Calculations on intermetallic Zn6AlBi (R-3m) with PET-MAD-S 1.6 (machine-learned potential) (remark: without LO-TO splitting) yield a highest phonon wavenumber at q = 0 (without LO–TO splitting) of 227 cm-1.
With SevenNet-l3i5 (machine-learned potential), we obtain for Fe2RuGa (Fm-3m) (remark: without LO-TO splitting) a highest phonon wavenumber at q = 0 (without LO–TO splitting) of 164 cm-1.